First-principles data

β-MoB (Cmcm) (+1.2% biaxial strain in the (100) plane) was studied in r²SCAN (remark: without LO-TO splitting), where its highest optical phonon frequency at Γ equals 667 cm^-1.
Within PBEsol, CaAuCu4 (F-43m) (remark: without LO-TO splitting) is found to have a highest optical phonon frequency at Γ of 283 cm^-1.
Within EAM (force field), Cu2Al3 (P-3m1, No. 164) (+3.6% [11-20]/[0001] shear strain) (remark: without LO-TO splitting) is found to have a highest optical phonon frequency at Γ of 408 cm^-1.
Sc4Mo4Sn3Ge (I4mm) (on the lattice of Sc4Nb4Sn3Ge) was studied in r²SCAN (remark: without LO-TO splitting), where its highest optical phonon frequency at Γ equals 234 cm^-1.
Within PBEsol, barium antimonate (P4/mmm, No. 123) (biaxially strained by -2% in the (001) plane) (remark: without LO-TO splitting) is found to have a highest optical phonon frequency at Γ of 880 cm^-1.
Ag3TiF7 (R3m) was studied in r²SCAN (remark: without LO-TO splitting), where its highest optical phonon frequency at Γ equals 548 cm^-1.
Within PBEsol, Nb2Ru (P4/mmm) (remark: without LO-TO splitting) is found to have a highest optical phonon frequency at Γ of 242 cm^-1.
Within r²SCAN, Ba2Sc2O5 (C2/m, No. 12) (remark: without LO-TO splitting) is found to have a highest optical phonon frequency at Γ of 614 cm^-1.